ωB97M-V//ωB97X-D3(BJ) run on gaseous SiCl(NHMe), name: chloro(methylamido)silicon (remark: not checked against measurements) finished: vertical ionization energy = 9.36 eV, adiabatic ionization energy = 8.81 eV, adiabatic electron affinity = 0.08 eV, anion vertical detachment energy = 1.00 eV
scalar-relativistic r2SCAN run on neutral P atom interacting with a neutral Ru atom in vacuum, spin-polarized (unrestricted), lowest state found finished: net number of unpaired spins (1.8 Å apart) = 1, net number of unpaired spins (2 Å apart) = 3